bare (110)-oriented molybdenum surface, surface Mo atom (bonded to 10 Mo, and to C of the adsorbate; level with the adsorbate-free surface's top heavy atom) beside intact adsorbed imidazole, adsorbed at an areal density of 0.89/nm² by r2SCAN ΔSCF on r2SCAN+rVV10 geometries (remark: its lab check passed, but had no case like this) => Mo 3d5/2 BE (vs. EF, one-point calibration to experiment) 227.68 eV, XPS chemical shift of Mo 3d5/2 from the substrate component -0.22 eV, initial-state term of ΔEB(Mo 3d5/2) relative to the substrate line -0.11 eV, core-hole screening contribution to the Mo 3d5/2 BE shift relative to the substrate signal -0.11 eV
bare Co(0001), Mo atom (in Cl2MoO; bonded to O and 2 Cl, and to 2 Co of the surface) of the adsorbed product of the step MoO2Cl2 → MoOCl2* + O*, coverage 1.19 per nm² by RPBE ΔSCF on r2SCAN+rVV10 geometries (remark: its lab check passed, but had no case like this; its calibration, in a metal, may not carry over; the product may have lower forms; about the mean of a spin-split line; less sure for a transition metal in a compound) => Mo 3d5/2 BE (vs. EF, one-point calibration to experiment) 228.85 eV
amorphous InGaZnO4 with 6.9 OH per nm², Mo atom (bonded to 6 F, and to O of the surface) of intact adsorbed MoF6, coverage 0.86 per nm² by r2SCAN ΔSCF on r2SCAN+rVV10 geometries (remark: its lab check passed, but had no case like this; one small patch, and a learned potential made the glass; the surface is metastable, as it has a lower form; its calibration, in a metal, may not carry over; at best metastable, as a reacted form is lower; a bond of the surface opens; less sure, as electrons probably drifted into a level that the hole pulls down; functionals disagree widely; less sure for a transition metal in a compound) => Mo 3d5/2 binding energy (referenced to the vacuum level of the adsorbate-free surface, calibrated to one measured line) 238.89 eV